Computed values

compound; space group; functional; remark; E_f [eV/atom]
trigonal ordered InP0.5As0.5; P3m1, #156; HSE06; doubtful: it includes the strain energy of another functional's geometry; 0.00